Computed values

DFT (PBEsol) run on Co2PtCu [P4mm] finished: density = 13.09 g/cc, avg. NN distance rNN = 2.475 Å, lattice parameter a = 2.638 Å, lattice constant c = 6.865 Å, average Pt-site bond length (12 nearest neighbors) = 2.631 Å
vdW-DF-cx run on AgZn₂GaO₄ [Fmm2, #42] (remark: doubtful: the gap is so narrow that the bands may be crossed or inverted) finished: computed E_gap = 0.07 eV
PET-OMAD-S (machine-learned potential) run on Na₂BaSrB₂O₆ [Cm, #8], (100) biaxial strain, ε∥ = +2%, ε⊥ = 0 finished: energy relative to the unstrained structure = 4.875 meV atom⁻¹, ⟨σ∥⟩ (tension positive) = 2.941 GPa
DFT (r2SCAN) run on Ba₂IrAuIn₄ [Amm2, #38] finished: average volume per atom = 27.6 Å³ per atom
DFT (r2SCAN) run on EuFCl [P4/nmm] finished: average volume per atom = 19.3 Å³ per atom
PBEsol+SOC run on VNbC₂ [P6̄m2, #187], 5 GPa finished: D(E) averaged from about 0.2 eV below to about 0.2 eV above EF = 0.531 states/eV per atom, Fermi velocity averaged over the Fermi surface = 3.790 10⁵ m/s
WC run on SrY₂S₃ [P3̄m1, #164], P3̄m1-type order, 33% pairs of dissimilar atoms finished: computed E_gap = 0.00 eV
PET-MAD-S 1.6 (machine-learned potential) run on GaAl₃BP₅ [R3m, #160], -1% biaxial strain parallel to (101̄0) finished: energy relative to the unstrained structure = 2.103 meV atom⁻¹, ⟨σ∥⟩ (tension positive) = -1.892 GPa
DFT (r2SCAN) run on Ti₄MoPt₃ [P4/mmm, #123] finished: formation energy from the elements = -0.77 eV per atom
DFT (r2SCAN) run on Ga₄SbAs₃ [P6₃mc, #186], using the Ga₄SbP₃ cell parameters finished: G_Hill = 45.24 GPa, polycrystalline Young's modulus (Hill) = 117.6 GPa, c11 = 164.3 GPa, c12 = 72.90 GPa, c13 = 53.13 GPa
EV93 run on Hg3Zn2S5 [Cm] finished: effective mass of electrons = 0.12 m0
DFT (r2SCAN) run on NiRuF₆ [P312, #149] finished: formation energy from the elements = -2.06 eV per atom
TM run on Mg₆FeS₆O₂ [I4/mmm, #139] finished: maximum local spin moment = 1.913 Bohr magnetons
rVV10 run on C₄H₄I₂ZnN₂ [Imma, #74], 3 GPa finished: directional harmonic mean hole mass ⟨1/mh*⟩⁻¹ = 0.492 m0
DFT (PBEsol) run on CaZn₂O₃ [P3m1, #156], 12 GPa finished: lattice parameter a = 3.258 Å, lattice constant c = 8.070 Å, density = 4.899 g/cc, avg. NN distance rNN = 1.951 Å, distance from zinc to the closest atom in its first coordination shell = 1.904 Å, distance from zinc to the furthest atom in its first coordination sphere = 1.970 Å
DFT (PBEsol) run on Mn₅FeCo₆ [Cmmm, #65] finished: D(E) averaged from about 0.4 eV below to about 0.4 eV above EF = 0.853 states/eV per atom, spin polarization near EF = 62.25 %, maximum local spin moment = 2.793 Bohr magnetons